Crystal, Case, Functional, Remark, Log10 of the uptake rate on W(110) over that on hydroxylated Si3N4 (150 °C), Log10 of the uptake rate on W(110) over that on hydroxylated Si3N4 (250 °C), Log10 of the uptake rate on W(110) over that on hydroxylated Si3N4 (350 °C)
bare W(110) surface versus the β-Si3N4(0001) surface with 6.0 OH per nm² and 6.0 NH per nm², "initial uptake of tetrakis(dimethylamido)hafnium with no inhibitor, p_precursor = 10 Pa", transition-state theory on rev-vdW-DF2//r2SCAN+rVV10 (no better than guessing on published processes), "this method missed its lab check on sticking probabilities; first steps on ideal surfaces, not a film's selectivity; the slab has a lower form; this approach missed its lab check on selectivity; uptake on W(110) may be too high", 0.0, 0.0, 0.3